First-principles data

[r²SCAN] YbNi4As2 (P42/mnm): enthalpy of formation = -0.60 eV/atom
[GGA-PBE] rhombohedral Eu3SeF4 (R-3m, No. 166): enthalpy of formation = -3.31 eV/atom
[r²SCAN] orthorhombic LaRuC2 (Amm2, No. 38): enthalpy of formation = -0.25 eV/atom
[r²SCAN] rhombohedral VNiRu3Be3 (R-3m, No. 166): enthalpy of formation = -0.29 eV/atom
[r²SCAN] monoclinic CoRhGe2 (P2_1/m, No. 11): enthalpy of formation = -0.31 eV/atom
[r²SCAN] trigonal Tl2TeO6 (P-31m, No. 162): enthalpy of formation = -0.79 eV/atom
[HSE] AgBeAlTe3 (Cc): enthalpy of formation = -0.47 eV/atom
[r²SCAN] rhombohedral Ca2AlAsS2 (R3m, No. 160): enthalpy of formation = -1.80 eV/atom